First-principles data

β-Si3N4(0001) with 6.0 NH2 and 6.0 NH per nm², N atom (in H4HfN2; bonded to 2 H and Hf; one of 2 alike) of the adsorbed product of the step N-H* + N-Hf(NH2)3* → (N)2Hf(NH2)2* + NH3 (earlier: HfCl4 binds at N-H and loses Cl as HCl, then NH3 replaces the grafted group's Cl with NH2, releasing HCl (three times)), coverage 0.67 per nm² | PBEsol ΔSCF on r2SCAN+rVV10 geometries (remark: its lab check passed, but had no case like this; the product may have lower forms) | N 1s core ionization energy (relative to the vacuum level of the surface with no adsorbate, calibrated using one experimental peak) 401.45 eV | N 1s relative binding energy (substrate line set to zero) 0.90 eV
bare W(110), MoO2Cl2 adsorbed on a full inhibitor layer of pyridine (bound by pyridine → C5H4N* + ½ H2; 4.7 per nm²), less one molecule per cell,, 1.48 nm² cell | transition-state theory on r2SCAN+rVV10 (remark: not checked against measurements; it binds more strongly between the inhibitors; the adsorbed precursor has a lower state, perhaps behind a barrier; the inhibitors move aside, over an unknown barrier; with estimated vibrations) | Arrhenius activation energy Ea,des for desorption of the intact molecule, T = 400 °C 2.69 eV | log10 of the frequency factor for molecular desorption in s⁻¹ at 400 °C 18.0 | log10 of the first-order rate constant for molecular desorption in s⁻¹ at 250 °C -7.9 | log10 of the first-order rate constant for molecular desorption in s⁻¹ at 400 °C -2.1 | log10 of the first-order rate constant for molecular desorption in s⁻¹ at 550 °C 1.5
hcp Ru(10-11) with a flat, clean surface, cut with its top layer 1.71 Å above the next, primitive surface cell | LAK + Boltzmann transport (remark: the same calculation in r2SCAN missed its lab check) | non-specularity 1 − p of electron scattering (0 if specular) 0.433 | direction-averaged (ρ − ρ_bulk)·d per surface of a thick film 3.89 μΩ cm nm | Δρ·d per surface, thick-film limit, I ∥ [1-210] 3.66 μΩ cm nm | Δρ·d per surface, thick-film limit, I ∥ [10-1-2] 4.12 μΩ cm nm | pre-relaxation diffuseness 1 - p of electron scattering (0 if perfectly specular) 0.471 | Δρ·d per surface, thick-film limit, p = 0 8.99 μΩ cm nm
bare RuAl(110) surface, Cl atom (bonded to Si; one of 2 alike) of intact adsorbed SiCl4, coverage = 1.00/nm2 | r2SCAN ΔSCF on r2SCAN+rVV10 geometries (remark: its lab check passed, but had no case like this; at best metastable, as a reacted form is lower; a charge-transfer final state, so the main line may lie higher) | Cl 2p3/2 BE (vs. EF, one-point calibration to experiment) 200.88 eV
rhodium metal (Rh) (Fm-3m), unsupported (100) film with a thickness of 0.76 nm, made, 4-atomic-layer slab, ordered H adsorption on the top side at a coverage of 6.9 × 10¹⁴ atoms/cm², conduction along [001] at 300 K | RPBE on rescaled r2SCAN geometries (remark: not checked against measurements; functionals differ widely on its moments) | ballistic conductance per unit width 19.0 G₀/nm | ballistic electrical conductance divided by cross-section area 1.91 ×10¹⁵ S/m² | conductance per unit cross section relative to bulk in the ballistic limit 0.821 | conductivity relative to bulk at the same constant relaxation time 0.473 | ballistic conductance relative to the clean film along the same crystal direction 0.919
gaseous VH2⁺, quintet, rearranged, cation of: vanadium dihydride | ωB97X-D3(BJ) | Hirshfeld charge of the vanadium atom 0.82 e | net charge on each H atom from Hirshfeld population analysis 0.09 e | Hirshfeld spin population ρ_spin(V) 3.92 | Hirshfeld spin population on each H atom 0.04
La-doped wurtzite GaN with La on 41.7% of cation sites, fully relaxed, single Ga28La20N48 SQS, single domain | DFT-LDA (remark: not checked against measurements) | piezoelectric coefficient e33 1.34 C/m2 | piezoelectric coefficient e31 -0.92 C/m2 | piezoelectric coefficient e15 -0.76 C/m2 | effective thin-film piezoelectric coefficient e31,f -1.64 C/m2
decomposition of surface-bound CHCO to surface-bound CHC and oxygen adatom on Mo(110) | harmonic transition-state theory on r2SCAN+rVV10//rev-vdW-DF2 (remark: the same calculation in rev-vdW-DF2 missed its lab check on barriers) | log10 kf(200 °C) in s⁻¹ 5.7 | log10 kf(300 °C) in s⁻¹ 7.0 | log10 kf(400 °C) in s⁻¹ 7.9 | log10 of the reverse rate coefficient in s⁻¹ per surface site at 300 °C, for unit coverages of the reacting species -11.5